With HSE06@PBE, we obtain for neutral interstitial N in InGaAl2N4 (space group P-42m) (32 atoms/cell) a calculated ε(lowest unoccupied) − ε(highest occupied) of 2.069 eV, a net spin magnetic moment per cell of 1 μ_B and a highest spin magnetic moment among all atomic sites of 0.165 μ_B.

Calculations on a (001) slab of AgCu2Sn (space group Cmcm) (4.4 Å thick) with BLYP yield a work function Φ of 3.99 eV.